LaAuSi (space group Pmma, no. 51) by optPBE-vdW -> density of electronic states g(E) within roughly 0.2 eV on either side of the Fermi level 0.636 states/eV per atom